| crystal | system | theory | remark | result |
|---|---|---|---|---|
| surface dissociation step Hf(NH)F* + * → Hf(NH)* + F* on Hf/N-terminated HfN(100) | - | harmonic transition-state theory on optB88-vdW//rev-vdW-DF2 | the same calculation in rev-vdW-DF2 missed its lab check on barriers | log10(kf/s⁻¹) at 200 °C -2.0; log10(kf/s⁻¹) at 300 °C 0.7; log10(kf/s⁻¹) at 400 °C 2.5; log10 of the reverse rate coefficient in s⁻¹ per surface site at 300 °C, for unit coverages of the reacting species 6.7 |
| reaction Rh(CH2CHCHCH2)(Cp)* + H* → Rh(CH2CHCHCH2)* + CpH* on Rh(211) precovered with 11.2 H per nm² | simulation cell of 1.78 nm² in the surface plane | harmonic transition-state theory on optB88-vdW//rev-vdW-DF2 | the same calculation in rev-vdW-DF2 missed its lab check on clean surfaces' barriers; the barrier may be too low, as DFT didn't follow the whole path; DFT didn't follow the whole path; may be too fast, as any rise to the separated fragments isn't counted | log10 of the forward rate constant in site⁻¹ s⁻¹ at 200 °C and unit coverages 5.6; log10 of the forward rate constant in site⁻¹ s⁻¹ at 300 °C and unit coverages 6.9; log10 of the forward rate constant in site⁻¹ s⁻¹ at 400 °C and unit coverages 7.9 |
| surface dissociation step CH₃C(CH)N* + * → CH₂C(CH)N* + H* on Co/Si-terminated CoSi₂(110) | - | harmonic transition-state theory on rev-vdW-DF2 | this method missed its lab check on barriers | log10(kf/s⁻¹) at 200 °C 3.6; log10(kf/s⁻¹) at 300 °C 5.2; log10(kf/s⁻¹) at 400 °C 6.3; log10 of the reverse rate coefficient in s⁻¹ per surface site at 300 °C, for unit coverages of the reacting species 5.2 |
| the reaction Al(C2H5)3* → Al(C2H5)2* + C2H5* on Al/Sc-terminated Al3Sc(111) precovered with 2.5 Me-amd per nm² | 2.03 nm² cell, Me-amd: N,N'-dimethylacetamidinate | harmonic transition-state theory on RPBE//rev-vdW-DF2 | the layer rearranges into a higher form than its reference, and a lower one may exist; may be too fast, as any rise to the separated fragments isn't counted; the reactant is unbound in this method, so this means little | log10(kf/s⁻¹) at 200 °C 6.3; log10(kf/s⁻¹) at 300 °C 7.5; log10(kf/s⁻¹) at 400 °C 8.3 |